Simulation summary

According to r²SCAN+U, orthorhombic CaFe5O7 in No. 63 has a mean Bader charge (Ca) of 1.56 e, a mean Bader charge (Fe) of 1.60 e and a mean Bader charge (O) of -1.37 e.
According to r²SCAN+rVV10, triclinic C16H16Cl2GaNO3 in No. 2 has a mean Bader charge (N) of -1.39 e, a mean Bader charge (H) of 0.06 e, a mean Bader charge (Ga) of 1.75 e, a mean Bader charge (C) of 0.18 e, a mean Bader charge (O) of -1.23 e and a mean Bader charge (Cl) of -0.26 e.
At the r2SCAN meta-GGA level, orthorhombic La5Sn13 in No. 71 shows a mean Bader charge (La) of 1.36 e and a mean Bader charge (Sn) of -0.52 e.
According to r²SCAN+rVV10, K4Pa3ZrTe8 in R-3m has a mean Bader charge (K) of 0.78 e, a mean Bader charge (Pa) of 1.75 e, a mean Bader charge (Zr) of 1.53 e and a mean Bader charge (Te) of -1.24 e.